Q: What does DD-PBE0 on HSE06 geometries give for Mg replacing B adjacent to Mg replacing B in BN (space group F4̄3m) (charge -1, spin 1/2, about C2v symmetry, nucleus: N with 3 B at 1.51 to 1.53 Å and 1 Mg at 1.84 Å, 2.75 Å from the atom with the most spin, mean of 2 alike)?
A: The a_iso(¹⁴N) is 5.10 MHz, the ¹⁴N anisotropic hyperfine constant b (A∥ = a + 2b) is 5.69 MHz, the e²Qq/h (¹⁴N) is -2.60 MHz and the atomic spin population (Voronoi partitioning) is 0.092 electrons.

Task: estimate the r²SCAN result for an arsenic vacancy with H added, close to the interface between Al₂O₃ and Ga-terminated GaAs(001) (depth 1.7 Å in GaAs from interface 1, upper cation-terminated GaAs(001)/Al₂O₃ interface) (remark: one site in one model; one charge is only metastable; the glass itself may hold the carrier; the passivant doesn't stay bonded at the defect; includes a wider rearrangement of the stack; its depth differs with its charge; the same calculation in HSE06 missed its lab check).
Answer: (0/-2) charge transition level above the VBM of GaAs 1.23 eV

Q: What does harmonic transition-state theory on RPBE//rev-vdW-DF2 give for the reaction AlH3(N(CH3)3)* → AlH3* + N(CH3)3* on Al/Ni-terminated NiAl(110) precovered with 3.0 (EtCp) per nm² (supercell area of 1.64 nm²) (remark: the layer rearranges into a higher form than its reference, and a lower one may exist; only an estimate, as no saddle converged; may be too fast, as any rise to the separated fragments isn't counted)?
A: The log10 of the forward rate constant in s⁻¹ at 200 °C is 2.0, the log10 of the forward rate constant in s⁻¹ at 300 °C is 3.7 and the log10 of the forward rate constant in s⁻¹ at 400 °C is 4.9.

Q: What does r²SCAN give for Sb replacing Ga in 3C-GaP (charge state 0)?
A: The P Bader charge averaged over 4 atoms located 2.6 Å from the center of the defect is -0.80 e, the Ga Bader charge averaged over 3 atoms located 3.6 Å from the center of the defect is 0.79 e, the Ga Bader charge averaged over 6 atoms located 4.0 Å from the center of the defect is 0.80 e and the Ga Bader charge averaged over 3 atoms located 4.1 Å from the center of the defect is 0.80 e.

Q: What does RPBE + transition-state theory with a kT/h prefactor give for a regular Si-O bond near the Al₂O₃/Si(001) interface (0.0 Å into the Si from interface 1, the upper (001) face of Si against Al2O3, total charge 0, reaction: Si-O + HF → Si-F + H-O) (remark: one path at one site in one model; not checked against measurements)?
A: The log10 of the zero-point-energy-corrected forward reaction frequency in Hz (s⁻¹) at 125 °C is -14.0, the log10 of the zero-point-energy-corrected forward reaction frequency in Hz (s⁻¹) at 400 °C is -2.8, the decadic logarithm of the ZPVE-corrected rate constant of the reverse reaction in s⁻¹ at 125 °C is 3.4 and the decadic logarithm of the ZPVE-corrected rate constant of the reverse reaction in s⁻¹ at 400 °C is 7.5.

Q: What does DFT-LDA give for the antipolar Pbca phase of Hf₀.₅Zr₀.₅O₂ with Gd substituted on 12.5% of the cation sites and 3.12% of the O sites vacant for charge compensation (polar-phase (001) in-plane lattice, ε∥ = -2%, this phase in its lowest-energy epitaxial orientation, single quasirandom Hf₁₄Zr₁₄Gd₄O₆₂ supercell) (remark: not checked against measurements)?
A: The shortest cell edge in the pseudocubic setting is 4.943 Å, the median of the three pseudocubic lattice parameters is 5.102 Å and the largest pseudocubic lattice parameter is 5.248 Å.

Q: What does HISS give for Ga interstitial near the amorphous HfO₂/amorphous In₃GaZn₂O₈ interface (7.0 Å into the amorphous In3GaZn2O8 from interface 2, bonded to 4 O at charge +3, Fermi level at the VBM of amorphous In3GaZn2O8, against α-Ga) (remark: one site in one model; a hybrid's energy for a metal is a doubtful reference; not checked against measurements)?
A: The formation energy for a defect charge of +3 is -9.01 eV.

Task: estimate the PBEsol on rescaled r2SCAN geometries result for a free-standing 1.32 nm thick (110) film of Os₂Al₃ intermetallic (space group I4/mmm) (6-monolayer film, J ∥ [11̄0], 300 K) (remark: not checked against measurements).
Answer: ballistic Landauer conductance per width 9.42 G₀/nm, Sharvin conductance per unit area 0.554 ×10¹⁵ S/m², (G_bal/A)/(G_bal/A)_bulk 0.957 and bulk-normalized conductivity (CRTA, same τ as bulk) 0.547